Simulation summary

formula; space group; case; functional; remark; magnetic moment per atom [μB per atom]
ScFeAl2; P4/mmm; -; r2SCAN; -; 0.71
Pd7Ni5; C2/m; (100) face, 5.4 Å film; SOGGA; -; 0.52
CrN2; P-6m2; (11-20) face, 8.0 Å film; r2SCAN+rVV10; doubtful; 0.22
Mn2Fe3Ni2; C2/m; (100) face, 4.9 Å film; SCAN+rVV10; not the ground state; 2.32
MnCo2Fe3; P-3m1; -; vdW-DF-C09; -; 2.02
Mn2Ge; P63/mmc; -; HISS; -; 2.27
Ca2CuFeO3Se; P4/nmm; (100) face, 5.7 Å film; PBEsol; -; 0.52
Ru2IrCo4; R3m; -; optPBE-vdW; -; 0.80
Ca2NiO4; Fd-3m; -; HSE06; -; 0.57
Mn3Al2B2; Cmmm; (100) face, 4.3 Å film; mTASK; -; 1.48
Pt5Ni; -; (010)-oriented film, about 12 Å thick, with Cu for the outermost Pt; HSE06; -; 0.33
Ba2RuAlO6; Fm-3m; -; r2SCAN; not the ground state; 0.30